Computed values

monoclinic Bi3ScSe6 (space group P21/m), (10-1) slab by r2SCAN+rVV10 → surface energy γ 0.30 J m-2
CuSiON (space group Cmce), (021) surface by r2SCAN meta-GGA → surface energy γ 1.61 J m-2
scheelite-type lithium gadolinium molybdate (space group I-4), (100) slab by r2SCAN+U → surface energy γ 0.85 J m-2
orthorhombic scandium monoxide (space group Pmmn), (021) slab by r2SCAN meta-GGA → surface energy γ 1.33 J m-2